Calculated properties

When AlB2N2P (I-4m2) is calculated with mBJ, the calculated band gap is 2.19 eV.